First-principles data

bare Pt(111) surface, one impact of a neutral 4 eV Xe atom, target at 0 K, bombarded at 45° to the normal, line of incidence 0.70 and 1.57 Å from two Pt atoms in the top surface plane / r²SCAN molecular dynamics (remark: one trajectory, not a mean) / d_max(Xe) below the top atom of the target (negative above it): -1.94 angstrom / distance of closest approach between the projectile and any Pt atom: 2.34 angstrom / maximum E_recoil over all Pt atoms of the slab: 0.53 eV